Calculated properties

- amorphous Al49Si28Hf23 oxide: r2SCAN with HSE06's shift (remark: a learned potential made the glass) calculated E_Tauc 5.96 eV, refractive index at 633 nm 1.722
- non-crystalline 40BaO-34ZrO2-26SiO2 (mol%): r2SCAN with HSE06's shift (remark: a learned potential made the glass) calculated E_Tauc 5.46 eV, refractive index at 633 nm 1.850
- non-crystalline 55.8SnO2-16.9In2O3-13Al2O3-14.3ZnO (mol%): r2SCAN with HSE06's shift (remark: a learned potential made the glass) calculated E_Tauc 2.52 eV, refractive index at 633 nm 2.002
- amorphous Ge16Sb5Te71S8: r2SCAN with HSE06's shift (remark: a learned potential made the glass; this method failed a lab check: Tauc gap, between like materials) calculated E_Tauc 0.647 eV
- non-crystalline Hf0.51Al0.49O1.411N0.23: r2SCAN with HSE06's shift (remark: a learned potential made the glass) calculated E_Tauc 4.66 eV, refractive index at 633 nm 2.013
- non-crystalline Ge28Si20Te30Se22: r2SCAN with HSE06's shift (remark: a learned potential made the glass; this method failed a lab check: Tauc gap, between like materials) calculated E_Tauc 0.966 eV
- non-crystalline Al0.83Hf0.1Si0.07O0.809N0.517: r2SCAN with HSE06's shift (remark: a learned potential made the glass) calculated E_Tauc 4.44 eV, refractive index at 633 nm 1.907
- amorphous Nb45Ti28Ge18Si9 oxide: r2SCAN with HSE06's shift (remark: a learned potential made the glass) calculated E_Tauc 4.18 eV, refractive index at 633 nm 2.096